## LiPt6Zn [P4/mmm]
r2SCAN results
density of states within about 0.4 eV of the Fermi energy: 0.649 states/eV per atom

## TeS3 [Im-3m, cubic]
PBE results
remark: doubtful
density of states within about 0.4 eV of the Fermi energy: 0.500 states/eV per atom
alloy formation energy referenced to the Pm-3m phases of tellurium and sulfur: -36.75 meV per atom

## ScTiBiAlO6 [R3, rhombohedral]
PBE results
density of states within about 0.4 eV of the Fermi energy: 0.281 states/eV per atom
spin polarization near EF: 21.25 %
maximum local spin moment: 0.205 Bohr magnetons

## Ti5Al2C3 MAX phase, Pb at the Al position, 25% Pb doping
PBEsol results
density of states within about 0.4 eV of the Fermi energy: 0.347 states/eV per atom

## Hf8N5 [P-4m2, tetragonal], neutral O at an interstitial site, 26-atom simulation cell
PBEsol results
density of states within about 0.4 eV of the Fermi energy: 0.434 states/eV per atom

## Si2GeSn [P3m1, trigonal]
MS2 results
density of states within about 0.4 eV of the Fermi energy: 0.034 states/eV per atom

## SrPd5 [P6/mmm, hexagonal], Zr at the Sr position, 1 out of 6
r2SCAN results
density of states within about 0.4 eV of the Fermi energy: 0.790 states/eV per atom

## Co2NiSi6 [C2/m, monoclinic]
PBE results
density of states within about 0.4 eV of the Fermi energy: 0.248 states/eV per atom

## VMoB4 [Pmmm, orthorhombic], neutral vanadium antisite on the Mo site, 24-atom simulation cell
LDA results
density of states within about 0.4 eV of the Fermi energy: 0.445 states/eV per atom

## filled skutterudite LaFe4P12, Al at the Fe position, 25% Al doping
r2SCAN results
density of states within about 0.4 eV of the Fermi energy: 0.094 states/eV per atom

## Cu5ZnS4Te2 [P3m1], P substituting for S (site 3 of 4), 8.33% P
PBE+D4 results
density of states within about 0.4 eV of the Fermi energy: 0.410 states/eV per atom

## Ni2Ge [P63/mmc], Cd substituting for Ge, 8.33% Cd
LDA results
density of states within about 0.4 eV of the Fermi energy: 0.600 states/eV per atom